Simulation summary

With HSE06 on r²SCAN geometries, we obtain for an O atom (bonded to 3 In and 1 Ga; 3.14 Å from the defect) at an O vacancy (charge +2; the missing O was bonded to 2 In and 1 Ga; nearest metals In at 2.2 Å, In at 2.2 Å, Ga at 2.3 Å, Ga at 3.5 Å and Ga at 3.5 Å) in amorphous oxide of In and Ga in the atomic ratio 1:1 (remark: such values missed their lab check; a learned potential made the glass) a ¹⁷O NMR quadrupolar coupling parameter C_Q of 3.27 MHz.
Calculations on an O atom (bonded to 2 In and 2 Zn; 3.23 Å from the defect) at an O vacancy holding two H (charge 0; as two H on metals; the missing O was bonded to 3 Zn; nearest metals Zn at 1.6 Å, Zn at 2.1 Å, Zn at 2.3 Å, Zn at 3.1 Å and In at 3.7 Å) in amorphous InGaZnO4 quenched at 270 K/ps with DFT (r2SCAN) (remark: such values missed their lab check; a learned potential made the glass) yield a ¹⁷O NMR quadrupolar coupling parameter C_Q of -1.85 MHz and a quadrupole asymmetry parameter η of 0.59.
Calculations on an O atom (neighbours Ga at 1.93 Å (which has 3 O), In at 2.07 Å (4 O), In at 2.09 Å (5 O), Zn at 2.21 Å (5 O); 2.95 Å from the defect) at an O vacancy holding one H (charge +1; as H on metal; the missing O was bonded to 1 In, 1 Ga and 1 Zn; nearest metals Ga at 1.9 Å, Zn at 2.3 Å, In at 2.6 Å, Zn at 3.0 Å and In at 3.5 Å) in a-In–Ga–Zn–O with cation ratio In:Ga:Zn = 4:2:3 with HSE06 on r²SCAN geometries (remark: such values missed their lab check; a learned potential made the glass) yield a ¹⁷O NMR quadrupolar coupling parameter C_Q of 3.62 MHz and a quadrupole asymmetry parameter η of 0.45.
With DFT (r2SCAN), we obtain for an O atom (bonded to 2 Ga and 2 Zn at 1.89 to 2.20 Å) in amorphous oxide of Ga and Zn in the atomic ratio 2:1 (quenched sample no. 2, free of defects) (remark: such values missed their lab check; a learned potential made the glass) a ¹⁷O NMR quadrupolar coupling parameter C_Q of 2.90 MHz and a quadrupole asymmetry parameter η of 0.36.
Calculations on an O atom (bonded to 2 In and 1 Ga; 3.83 Å from the defect) at interstitial H (charge -1; as H on metal; nearest metals In at 1.9 Å, In at 2.0 Å, Ga at 2.8 Å, In at 3.0 Å and In at 3.1 Å) in a-In–Ga–Zn–O with cation ratio In:Ga:Zn = 4:1:1 with DFT (r2SCAN) (remark: such values missed their lab check; a learned potential made the glass; usually not the lowest form at this charge) yield a ¹⁷O NMR quadrupolar coupling parameter C_Q of 5.35 MHz and a quadrupole asymmetry parameter η of 0.34.
With HSE06 on r²SCAN geometries, we obtain for an O atom (bonded to 3 In and 1 Zn; 3.63 Å from the defect) at an O vacancy (charge +2; the missing O was bonded to 1 In and 4 Zn; nearest metals Zn at 2.0 Å, Zn at 2.0 Å, In at 2.3 Å, Zn at 2.8 Å and Zn at 2.9 Å) in amorphous oxide of In and Zn in the atomic ratio 1:3 (remark: such values missed their lab check; a learned potential made the glass; the sign means little, as η is near 1) a ¹⁷O NMR quadrupolar coupling parameter C_Q of 1.76 MHz.
With HSE06 on r²SCAN geometries, we obtain for an O atom (bonded to 1 In and 3 Zn; 3.88 Å from the defect) at an O vacancy holding one H (charge -1; as H on metal; the missing O was bonded to 1 In and 2 Zn; nearest metals Zn at 1.8 Å, Zn at 2.0 Å, In at 2.2 Å, In at 3.2 Å and Zn at 3.3 Å) in amorphous oxide of In and Zn in the atomic ratio 1:2 (remark: such values missed their lab check; a learned potential made the glass; it may ionize in a larger cell; metals trap two of the electrons, and in HSE06 such forms are almost never as stable as charge +1) a ¹⁷O NMR quadrupolar coupling parameter C_Q of -1.75 MHz.
With HSE06 on r²SCAN geometries, we obtain for an O atom (bonded to 2 Ga and 2 Zn; 2.93 Å from the defect) at interstitial H (charge +1; as a hydroxyl; nearest metals Zn at 2.3 Å, Zn at 2.3 Å, In at 2.6 Å, Ga at 2.8 Å and In at 3.0 Å) in a-In–Ga–Zn–O with cation ratio In:Ga:Zn = 2:1:1 (remark: such values missed their lab check; a learned potential made the glass) a ¹⁷O NMR quadrupolar coupling parameter C_Q of -2.34 MHz.
Calculations on an O atom (bonded to 2 In and 2 Zn; 3.29 Å from the defect) at interstitial H (charge -1; as a hydroxyl; nearest metals Zn at 2.4 Å, Zn at 2.5 Å, In at 2.7 Å, Zn at 2.9 Å and Zn at 3.3 Å) in a-In–Ga–Zn–O with cation ratio In:Ga:Zn = 5:1:6 with LAK on r²SCAN geometries (remark: such values missed their lab check; a learned potential made the glass; it may ionize in a larger cell; metals trap two of the electrons, and in HSE06 such forms are almost never as stable as charge +1) yield a ¹⁷O NMR quadrupolar coupling parameter C_Q of 1.94 MHz.
With HSE06 on r²SCAN geometries, we obtain for an O atom (bonded to 4 In at 2.12 to 2.40 Å) in amorphous oxide of In and Ga in the atomic ratio 3:1 (quenched sample no. 4, free of defects) (remark: such values missed their lab check; a learned potential made the glass) a ¹⁷O NMR quadrupolar coupling parameter C_Q of -3.09 MHz.
With HSE06 on r²SCAN geometries, we obtain for an O atom (bonded to 4 In; 3.00 Å from the defect) at interstitial H (charge +1; as a hydroxyl; nearest metals In at 2.9 Å, In at 2.9 Å, In at 2.9 Å, In at 3.1 Å and In at 3.1 Å) in am-In2O3 (remark: such values missed their lab check; a learned potential made the glass) a ¹⁷O NMR quadrupolar coupling parameter C_Q of 3.24 MHz.
Calculations on an O atom (bonded to 1 Ga and 2 Zn at 1.84 to 1.94 Å) in a-In–Ga–Zn–O with cation ratio In:Ga:Zn = 1:1:4 (quenched sample no. 4, free of defects) with HSE06 on r²SCAN geometries (remark: such values missed their lab check; a learned potential made the glass) yield a ¹⁷O NMR quadrupolar coupling parameter C_Q of 1.90 MHz.
Calculations on an O atom (bonded to 1 In, 1 Ga and 1 Zn at 1.83 to 2.05 Å) in amorphous In-Ga-Zn oxide (In:Ga:Zn = 1:2:1) (defect-free, quenched sample 2) with DFT (r2SCAN) (remark: such values missed their lab check; a learned potential made the glass) yield a ¹⁷O NMR quadrupolar coupling parameter C_Q of 4.28 MHz and a quadrupole asymmetry parameter η of 0.45.
With HSE06 on r²SCAN geometries, we obtain for an O atom (bonded to 3 In and 1 Zn at 2.01 to 2.36 Å) in a-In–Ga–Zn–O with cation ratio In:Ga:Zn = 10:1:1 (quenched sample no. 1, free of defects) (remark: such values missed their lab check; a learned potential made the glass) a ¹⁷O NMR quadrupolar coupling parameter C_Q of -2.70 MHz.
Calculations on an O atom (bonded to 3 In and 1 Ga; 3.98 Å from the defect) at interstitial H (charge -1; as a hydroxyl; nearest metals Ga at 2.3 Å, In at 2.6 Å, In at 2.7 Å, Ga at 2.7 Å and In at 2.9 Å) in a-In–Ga–Zn–O with cation ratio In:Ga:Zn = 2:2:1 with HSE06 on r²SCAN geometries (remark: such values missed their lab check; a learned potential made the glass; the structure isn't a minimum in HSE06; metals trap two of the electrons, and in HSE06 such forms are almost never as stable as charge +1) yield a ¹⁷O NMR quadrupolar coupling parameter C_Q of 3.22 MHz.
With DFT (r2SCAN), we obtain for an O atom (bonded to 3 In; 3.09 Å from the defect) at an O vacancy holding two H (charge +2; as one H on metal and a hydroxyl; the missing O was bonded to 2 In and 2 Zn; nearest metals In at 2.2 Å, In at 2.6 Å, Zn at 2.7 Å, Zn at 3.0 Å and In at 3.8 Å) in a-In–Ga–Zn–O with cation ratio In:Ga:Zn = 2:1:2 (remark: such values missed their lab check; a learned potential made the glass; the structure isn't a minimum in HSE06; the sign means little, as η is near 1) a ¹⁷O NMR quadrupolar coupling parameter C_Q of 4.15 MHz and a quadrupole asymmetry parameter η of 0.98.
With LAK on r²SCAN geometries, we obtain for an O atom (bonded to 4 In; 3.84 Å from the defect) at interstitial H (charge -1; as H on metal; nearest metals In at 1.7 Å, Zn at 2.8 Å, In at 3.1 Å, Ga at 3.2 Å and Ga at 3.2 Å) in amorphous In-Ga-Zn oxide (In:Ga:Zn = 3:2:1) (remark: such values missed their lab check; a learned potential made the glass; usually not the lowest form at this charge; the sign means little, as η is near 1) a ¹⁷O NMR quadrupolar coupling parameter C_Q of -2.28 MHz.
With HSE06 on r²SCAN geometries, we obtain for an O atom (bonded to 2 Ga and 2 Zn; 2.93 Å from the defect) at an O vacancy holding one H (charge +1; as H on metal; the missing O was bonded to 1 In, 1 Ga and 2 Zn; nearest metals Ga at 1.7 Å, Zn at 2.1 Å, Zn at 2.3 Å, In at 2.8 Å and Ga at 3.5 Å) in a-In–Ga–Zn–O with cation ratio In:Ga:Zn = 1:3:2 (remark: such values missed their lab check; a learned potential made the glass) a ¹⁷O NMR quadrupolar coupling parameter C_Q of 2.98 MHz.
With HSE06 on r²SCAN geometries, we obtain for an O atom (bonded to 1 In and 3 Zn; 3.50 Å from the defect) at an O vacancy holding one H (charge -1; as H on metal; the missing O was bonded to 3 In; nearest metals In at 2.1 Å, In at 2.1 Å, In at 2.3 Å, In at 3.5 Å and Zn at 3.5 Å) in amorphous oxide of In and Zn in the atomic ratio 1:5 (remark: such values missed their lab check; a learned potential made the glass; it may ionize in a larger cell; metals trap two of the electrons, and in HSE06 such forms are almost never as stable as charge +1) a ¹⁷O NMR quadrupolar coupling parameter C_Q of 2.84 MHz.
With HSE06 on r²SCAN geometries, we obtain for an O atom (neighbours Ga at 1.79 Å (which has 4 O), Ga at 1.79 Å (4 O), Zn at 2.39 Å (5 O); 2.58 Å from the defect) at an O vacancy holding one H (charge +1; as H on metal; the missing O was bonded to 1 Ga and 3 Zn; nearest metals Zn at 1.8 Å, Zn at 1.9 Å, Zn at 2.3 Å, Ga at 2.8 Å and Zn at 3.3 Å) in amorphous In-Ga-Zn oxide (In:Ga:Zn = 1:3:6) (remark: such values missed their lab check; a learned potential made the glass) a ¹⁷O NMR quadrupolar coupling parameter C_Q of -4.25 MHz and a quadrupole asymmetry parameter η of 0.75.
Calculations on an O atom (bonded to 3 Ga; 3.06 Å from the defect) at interstitial H (charge -1; as H on metal; nearest metals Ga at 1.5 Å, Ga at 1.9 Å, Ga at 2.9 Å, Ga at 3.2 Å and Ga at 3.3 Å) in amorphous Ga2O3 with HSE06 on r²SCAN geometries (remark: such values missed their lab check; a learned potential made the glass; usually not the lowest form at this charge) yield a ¹⁷O NMR quadrupolar coupling parameter C_Q of 5.80 MHz.
With DFT (r2SCAN), we obtain for an O atom (bonded to 1 In, 1 Ga and 1 Zn; to 2 In, 1 Ga and 1 Zn without the defect; 2.63 Å from the defect) at an O vacancy holding one H (charge -1; as H on metal; the missing O was bonded to 1 In, 1 Ga and 2 Zn; nearest metals In at 1.7 Å, In at 2.1 Å, Zn at 2.2 Å, Ga at 2.7 Å and Zn at 3.2 Å) in amorphous In-Ga-Zn oxide (In:Ga:Zn = 1:1:2) (remark: such values missed their lab check; a learned potential made the glass; metals trap two of the electrons, and in HSE06 such forms are almost never as stable as charge +1; includes a lasting rearrangement of the glass; the sign means little, as η is near 1) a ¹⁷O NMR quadrupolar coupling parameter C_Q of 3.44 MHz and a quadrupole asymmetry parameter η of 0.91.